Simulation summary

BiCa3In6Sb2 in C2/m / GGA-PBEsol / DOS within ~0.4 eV of E_F: 0.415 states/eV per atom